At the DFT (r2SCAN) level, RbFeHfS3 (space group P-1) shows a volume per atom of 23.4 Å3/atom.
At the DFT (r2SCAN) level, NaMgAlH6 (space group P42nm) shows a volume per atom of 10.1 Å3/atom.